Computed values

Crystal; Symmetry; Theory; Remark; Static permittivity; measured
CsSmMnSe₃; Cmcm; r²SCAN+rVV10 and HSE06; -; 10.1; -
cubic cesium tin bromide; -; r²SCAN and r²SCAN+rVV10; -; 61.2; -
BaCoTeO₅; C2/c; r²SCAN+U and HSE06; has imaginary modes; 11.9; -
Ca₂InRuO₆; C2/m; r²SCAN and HSE06; -; 26.2; -
Sn₄(C₂O₄)(PO₄)₂; P2₁/c; r²SCAN; -; 13.4; -
manganese metasilicate clinopyroxene; -; r²SCAN+U and HSE06; -; 8.5; MnSiO3 (rhodonite, P-1): static permittivity 7.1
Ga₂GeTe; I4̄2d; r²SCAN and r²SCAN+rVV10; -; 16.1; -
α-bismuth monobromide; -; r²SCAN and r²SCAN+rVV10; -; 19.1; -